DFT results

Within PBEsol+DMFT, Sc2PdAu in Fm-3m is found to have a largest lasting magnetic moment of any d shell in the paramagnetic regime of 0.015 μ_B, a maximum equal-time d-shell moment of 0.731 μ_B and a quasi-particle mass in units of the bare band mass of 1.004. Within PBEsol+DMFT, Co2C in Pnnm is found to have a largest lasting magnetic moment of any d shell in the paramagnetic regime of 0.204 μ_B, a maximum equal-time d-shell moment of 1.447 μ_B and a quasi-particle mass in units of the bare band mass of 1.489.